[DD-r2SCANH] CdIn2HfO6 in R3, at the lattice parameters of CdIn2GeO6: calculated band gap = 4.84 eV